B-decorated (10-11)[1-210] symmetric tilt grain boundary in hcp Ru, segregant areal density 1.52 nm^-2
functional: RPBE
remark: the same calculation in r2SCAN missed its lab check
min. E_seg, E(most stable segregation site) − E(most stable site in bulk Ru): -0.46 eV